[HISS] interstitial H atom near the interface of In0.5Ga0.5As strained in-plane to InP(001), distance 8.9 Å into In0.5Ga0.5As from interface 1, bonding: 1 As at q = +1, 1 Ga at q = -1 (remark: one site in one model; a metastable level in HSE06; the same calculation in HSE06 missed its lab check): Fermi level position above the In0.5Ga0.5As VBM where the stable charge state changes between 0 and -1 = 0.64 eV
[HISS] regular As–As bond with an extra S near the interface of As-terminated In0.5Ga0.5As(001) capped by Al2O3, d = 1.2 Å into In0.5Ga0.5As, interface 1: upper As-term. In0.5Ga0.5As(001)/Al2O3 (remark: one site in one model; the passivant doesn't stay bonded at the defect; includes a wider rearrangement of the stack; the same calculation in HSE06 missed its lab check): Fermi level position above the In0.5Ga0.5As VBM where the stable charge state changes between +1 and 0 = 0.39 eV
[DFT (r2SCAN)] As vacancy near the interface of pseudomorphic In0.5Al0.5As on In0.5Ga0.5As(001), distance into In0.5Ga0.5As from interface 1: 6.6 Å, first coordination shell of 2 Ga and 2 In (remark: one site in one model; one charge is only metastable; not converged with the cell's size; the same calculation in HSE06 missed its lab check): Fermi level position above the In0.5Ga0.5As VBM where the stable charge state changes between +1 and -1 = 0.48 eV, Fermi level position above the In0.5Ga0.5As VBM where the stable charge state changes between 0 and -1 = 0.46 eV, Fermi level position above the In0.5Ga0.5As VBM where the stable charge state changes between -1 and -2 = 0.87 eV